Computed values

orthorhombic PdCoPt₄ [Pmmm] / DFT-LDA / total magnetic moment per atom 0.49 Bohr magnetons per atom
tetragonal Fe₄Co₃ [I4/mmm], at 16 GPa / GAM / total magnetic moment per atom 2.36 Bohr magnetons per atom
tetragonal cobalt oxyfluoride [P4₁2₁2], spins up-down-up-down / r2SCAN meta-GGA / total magnetic moment per atom 0.00 Bohr magnetons per atom
trigonal copper(II) hexafluorosilicate [P3̄1c] / r2SCAN meta-GGA / total magnetic moment per atom 0.12 Bohr magnetons per atom
orthorhombic SrV₁₀O₁₅ [Cmce], +2% uniaxial strain along [010] / GGA-PBEsol / total magnetic moment per atom 0.23 Bohr magnetons per atom
trigonal BaMoWO₆ [P3̄1c] / r2SCAN meta-GGA / total magnetic moment per atom 0.22 Bohr magnetons per atom
monoclinic AgFeTi₃O₈ [Cm] / PBE+U / total magnetic moment per atom 0.00 Bohr magnetons per atom
tetragonal PuNTe [P4/nmm], +2% biaxial strain in the (001) plane / GGA-PBEsol / total magnetic moment per atom 1.16 Bohr magnetons per atom
tetragonal Fe₅RhNi₂ [I4/mmm] / r2SCAN meta-GGA / total magnetic moment per atom 2.00 Bohr magnetons per atom
tetragonal Cr₄MgGa [P4/nmm] / LDA+SOC (remark: not the ground state) / total magnetic moment per atom 0.00 Bohr magnetons per atom
IrFeZn6 [Pmm2] / r2SCAN meta-GGA (remark: not the ground state) / total magnetic moment per atom 0.30 Bohr magnetons per atom
tetragonal Fe₇Co [I4/mmm] / r2SCAN meta-GGA / total magnetic moment per atom 2.53 Bohr magnetons per atom
Ni2AgCu5 [C2/m] / HSE03 / total magnetic moment per atom 0.19 Bohr magnetons per atom
tetragonal Ac₂CrAlO₆ [P4/mmm] / GGA-PBEsol (remark: not the ground state) / total magnetic moment per atom 0.30 Bohr magnetons per atom
cubic HfFe₄Pd [F4̄3m] / PBEsol+SOC / total magnetic moment per atom 1.41 Bohr magnetons per atom
orthorhombic Hf₂TaTiO₈ [C222] / DFT-LDA / total magnetic moment per atom 0.06 Bohr magnetons per atom